a shorted capacitor of wurtzite ZnO (0001) between RuAl(110) electrodes, 8 cation planes thick, CsCl-type RuAl strained to fit the film, abrupt single-domain model; r2SCAN+rVV10 (remark: not checked against measurements; the electrode is strained by up to 6.2%; an electrode reconstructed; carriers spilled into the film in r2SCAN+rVV10, so barriers and fields reflect a pinned band edge, not the interface); out-of-plane polarization in the film's middle as a share of the bulk's: 104 %
a shorted capacitor of wurtzite Al0.67Sc0.33N (0001) on Mo(110) and under Al(111), 8 cation planes thick, ordered alloy with zigzag chains of the rarer cation, bcc Mo and fcc Al strained to fit the film, abrupt single-domain model, polarized away from the top interface; r2SCAN+rVV10 (remark: not checked against measurements; an electrode reconstructed); out-of-plane polarization in the film's middle as a share of the bulk's: 103 %